Computed values

evGW0@r²SCAN gives In₂CaF₄ (I4/mmm, #139) a calculated minimum direct energy gap of 3.590 eV and a median energy of optical transitions of 4.962 eV. DFT-HSE06 predicts that Cd₄MgHgSe₄Te₂ (Pmm2, #25) (at 3 gigapascals) has a calculated minimum direct energy gap of 1.263 eV. HSE06+D3 gives C₂H₁₀BN (P2₁/c, #14) (at 1.5 gigapascals) a calculated minimum direct energy gap of 8.019 eV. DFT-PBEsol predicts that NaAu₃ZrSe₂S₂ (Cmm2, #35) (remark: doubtful: the gap is so narrow that the bands may be crossed or inverted) has a calculated minimum direct energy gap of 0.317 eV. rVV10 gives C₅H₁₀CdN₄O₄S₂ (P2₁2₁2₁, #19) a calculated minimum direct energy gap of 3.642 eV. DFT-PBEsol gives CdInGaGeN₄ (I-4, #82) (-3% [100] uniaxial strain) a calculated minimum direct energy gap of 0.659 eV. DFT-PBEsol predicts that BeP2 (P21/c) has a calculated minimum direct energy gap of 0.946 eV. HLE17 predicts that Sc₆S₂OSe₆ (Imm2, #44) (-3.6% isotropic strain within the (001) plane) has a calculated minimum direct energy gap of 2.458 eV. DFT-r2SCAN gives Cd2Hg2Te3S (P1) (-3% uniaxial strain along [001], other dimensions held) a calculated minimum direct energy gap of 0.332 eV. DFT-PBEsol gives chalcopyrite CuBSe₂ (I-42d, #122) a calculated minimum direct energy gap of 1.359 eV. LMBJ gives BaNa₂GeSSe₃ (Cm, #8) (+2% biaxial strain in (001), no Poisson relaxation) a calculated minimum direct energy gap of 2.773 eV. DD-r²SCANH predicts that Zr4N2O5 (I4cm) (+2% biaxial strain in the (110) plane, other dimensions held) has a calculated minimum direct energy gap of 4.120 eV. DFT-HSE06 gives InGa₄N₅ (Cm, #8) (at 6 gigapascals) a calculated minimum direct energy gap of 2.397 eV. Experimentally, In0.20Ga0.80N (alloy, P63mc) has a band gap of 2.4 eV (film, 298 K, n-type, corrected for Fermi energy using interpolated electron mass, resonant Raman scattering). DFT-HSE06 gives lanthanum pyrosilicate (C2/m, #12) a calculated minimum direct energy gap of 6.335 eV. MN12-SX predicts that C₆H₈Te₄ (P1, #1) (at 4 gigapascals) has a calculated minimum direct energy gap of 1.208 eV. GW (G₀W₀@HSE06) gives Cs₂KHTe₂O₈ (C2/m, #12) a calculated minimum direct energy gap of 6.698 eV.